Calculated properties

* cinnabar HgTe, +1% biaxial strain in the (0001) plane: PBE (remark: doubtful) ε_∞ (isotropic average) 13.35, isotropically averaged refractive index n(λ → ∞) 3.653 [expt.: HgTe (phase not stated): electronic permittivity = 14 (1.4e+18 carriers per cm³, 296 K, n-type, background value at plasma edge, in 22.4 kG field, infrared magnetoplasma reflection); unstrained HgTe (F-43m): refractive index = 3.753 (at 589 nm)]
* trigonal In2AlP2As (P3m1): PBE (remark: doubtful) ε_∞ (isotropic average) 11.15, isotropically averaged refractive index n(λ → ∞) 3.340
* zincite (ZnO), -1% uniaxial strain along [0001]: PBE (remark: doubtful) ε_∞ (isotropic average) 5.495 [expt.: unstrained ZnO (P63mc): electronic permittivity = 3.73]
* cubic ZrNF (F-43m), +1% uniaxial strain along [001], other dimensions held: PBE ε_∞ (isotropic average) 6.760
* rock-salt LiH, -3% biaxial strain in the (111) plane, other dimensions held: LDA ε_∞ (isotropic average) 5.027 [expt.: unstrained LiH (NaCl type, Fm-3m): electronic permittivity = 3.6 (infrared reflectivity oscillator fit)]
* alpha-CsCl (Pm-3m): PBE+D4 ε_∞ (isotropic average) 2.929 [expt.: electronic permittivity = 2.62 (square of refractive index)]
* β-NaS, -3% biaxial strain in the (11-20) plane: PBEsol (remark: doubtful) ε_∞ (isotropic average) 4.479, isotropically averaged refractive index n(λ → ∞) 2.116
* tetragonal KInSe2 (P-4m2): PBEsol (remark: doubtful) ε_∞ (isotropic average) 5.110, isotropically averaged refractive index n(λ → ∞) 2.260
* LaYO3 (P3m1): PBE ε_∞ (isotropic average) 4.640
* cubic AgBr (F-43m), +1.5% biaxial strain in the (001) plane, other dimensions held: PBE (remark: doubtful) ε_∞ (isotropic average) 4.318, isotropically averaged refractive index n(λ → ∞) 2.078 [expt.: unstrained AgBr (Fm-3m): electronic permittivity = 4.6 (table mostly at 300 K); unstrained AgBr (bromargyrite (halite type), Fm-3m): refractive index = 2.253 (at 589 nm)]
* tetragonal YTaO4 (P-4m2): AM05 ε_∞ (isotropic average) 5.908, isotropically averaged refractive index n(λ → ∞) 2.431, double refraction (n_e − n_o) -0.264
* hexagonal AlBN2 (P-6m2), at 2 GPa: PBE+D3(BJ) ε_∞ (isotropic average) 4.865
* monoclinic TaSbO5 (Pm): AM05 ε_∞ (isotropic average) 4.663, isotropically averaged refractive index n(λ → ∞) 2.159
* Ag2TeO3 (Pma2): PBE+D3(BJ) ε_∞ (isotropic average) 6.786, isotropically averaged refractive index n(λ → ∞) 2.605
* orthorhombic MgCdZn2O4 (Amm2), +2.4% biaxial strain in the (001) plane: PBE (remark: doubtful) ε_∞ (isotropic average) 5.056, isotropically averaged refractive index n(λ → ∞) 2.249
* wurtzite ZnSe, +1% uniaxial strain along [0001], other dimensions held: PBEsol (remark: doubtful) ε_∞ (isotropic average) 7.359, isotropically averaged refractive index n(λ → ∞) 2.713 [expt.: unstrained ZnSe (cubic, F-43m): electronic permittivity = 5.9, refractive index = 2.6 (single crystal, at 633 nm)]